DFT results

Formula	Functional	Remark	kAF (T = 100 K) [W/m-K]	kAF (T = 150 K) [W/m-K]	kAF (T = 200 K) [W/m-K]	kAF (T = 250 K) [W/m-K]	kAF (T = 400 K) [W/m-K]	kAF (T = 500 K) [W/m-K]
Si0.64Mg0.36O0.46N0.79 glass	r2SCAN+rVV10	a learned potential made the glass; this method failed its lab check; its conductivities tend to be low	0.499	0.769	0.965	1.11	1.35	1.43